With r2SCAN, we obtain for Al1 Sc1 Ta1 [P4/nmm] a calculated band gap with spin-orbit coupling of 0.00 eV.
With r2SCAN, we obtain for SrMg2AuGe [I4mm] a calculated band gap with spin-orbit coupling of 0.00 eV.
With r2SCAN, we obtain for Sc4AsTe2S [P2/m] a calculated band gap with spin-orbit coupling of 0.00 eV.
Calculations on Te5 Y6 Zn1 [C2/m] with HSE06 yield a calculated band gap with spin-orbit coupling of 0.00 eV.
Calculations on Ba2 Ga1 Ge1 Pt6 [R-3m] with r2SCAN yield a calculated band gap with spin-orbit coupling of 0.00 eV.
Calculations on Ge2 O6 Sb1 [C2/c] with HSE06 yield a calculated band gap with spin-orbit coupling of 0.00 eV.
With r2SCAN, we obtain for Bi1 Sb1 Ti1 [Ima2] a calculated band gap with spin-orbit coupling of 0.00 eV.
With r2SCAN, we obtain for Ga4 Ir1 Rh3 [P4/mmm] a calculated band gap with spin-orbit coupling of 0.00 eV.
With r2SCAN, we obtain for Zr2Ni2SnSb [I-42d] a calculated band gap with spin-orbit coupling of 0.00 eV.
Calculations on Co1 Fe1 O12 Ta4 [Cmmm] with HSE06 yield a calculated band gap with spin-orbit coupling of 2.57 eV.
Calculations on I2 Sc2 Se1 [R-3m] with HSE06 yield a calculated band gap with spin-orbit coupling of 0.00 eV.
With HSE06, we obtain for Ga1 Mg1 Te3 [P2_1/m] a calculated band gap with spin-orbit coupling of 0.00 eV.
With r2SCAN+rVV10, we obtain for K4 La3 Pu1 Te8 [R-3m] a calculated band gap with spin-orbit coupling of 0.79 eV.
With r2SCAN, we obtain for Ir1 La2 Zn1 [P2_1/m] a calculated band gap with spin-orbit coupling of 0.00 eV.
Calculations on Ti2TaSb [Ama2] with r2SCAN yield a calculated band gap with spin-orbit coupling of 0.00 eV.
Calculations on Cr5 Fe1 Ir6 [Immm] with r2SCAN yield a calculated band gap with spin-orbit coupling of 0.00 eV.
With r2SCAN, we obtain for Ir2 Pt1 V3 [Imma] a calculated band gap with spin-orbit coupling of 0.00 eV.
Calculations on As1 Ir2 La1 Sn1 [P4/nmm] with r2SCAN yield a calculated band gap with spin-orbit coupling of 0.00 eV.
Calculations on Au1 B2 Nb4 S1 [P-6m2] with r2SCAN yield a calculated band gap with spin-orbit coupling of 0.00 eV.
Calculations on C3 Sc2 U1 [Immm] with r2SCAN yield a calculated band gap with spin-orbit coupling of 0.00 eV.
Calculations on F18 In1 Sb3 [P-3c1] with r2SCAN+rVV10 yield a calculated band gap with spin-orbit coupling of 4.66 eV.
With HSE06, we obtain for Cu1 La1 Sn1 [F-43m] a calculated band gap with spin-orbit coupling of 0.00 eV.
With r2SCAN, we obtain for Pt2 Sn1 Y1 [P2_1/m] a calculated band gap with spin-orbit coupling of 0.00 eV.
With r2SCAN, we obtain for Cu1 Na1 Se2 Te1 Ti1 [P2_1/m] a calculated band gap with spin-orbit coupling of 0.00 eV.